At the PBEsol on r²SCAN+rVV10 geometries level, perovskite SrTiO3 with 1 Ga for Ti and 1 Nb for Ti in 8 formula units (lowest arrangement found, stress-free, space group P1, pseudocubic axes a ≤ b ≤ c) (remark: not checked against measurements) shows a mean Nb Born charge Z* parallel to a of 8.16 e, a site-averaged b-axis Born effective charge of niobium of 8.15 e, a mean Born effective charge Z*_cc of Nb of 6.55 e, a mean Ga Born charge Z* parallel to a of 4.32 e, a site-averaged b-axis Born effective charge of gallium of 4.32 e and a mean Born effective charge Z*_cc of Ga of 4.27 e.